SrCd2O3 (space group Cmmm) by HSE12s -> computed band gap 1.05 eV